Calculated properties

hexagonal AgCaF6Gd (P-6) by r²SCAN (remark: the magnetic order is undecided) -> maximum local magnetic moment 6.88 μB, net magnetization 0.00 T, energy gain of the FM state over the most stable alternative spin configuration 0.0 meV per magnetic atom
cubic BLaNi (P213) by PBE -> net magnetization 0.00 Bohr magnetons per atom